Simulation summary

Formula & Symmetry & Case & Theory & Conduction band minimum below the vacuum level [eV] \\
\hline
KCuS & Pnma & (001) surface, 15.5 Å film & r2SCAN+D3(BJ)-ATM & 2.13 \\